{"compound": "rhombohedral BaMgS2O8", "space_group": "No. 148", "method": "MACE-MPA-0 (machine-learned potential)", "bulk modulus B0 [GPa]": 51}
{"compound": "rhombohedral NiPbF6", "space_group": "No. 148", "system": "tin atom occupying a lead lattice site (Sn_Pb), substitution level 1/4", "method": "r2SCAN+rVV10", "net magnetic moment of the simulation cell (spin only) [μ_B]": 8, "largest local magnetic moment (spin contribution) [μ_B]": 1.750}
{"compound": "hexagonal Sc3Ru2IrAl3", "space_group": "No. 189", "system": "(10-10) slab, 17.6 Å thick", "method": "r2SCAN", "surface energy σ [J/m2]": 1.70}
{"compound": "AlB2-type ScB2", "space_group": "P6/mmm", "system": "F substituting for B, 1 in 16", "method": "PBEsol", "substitutional energy [eV]": 0.22}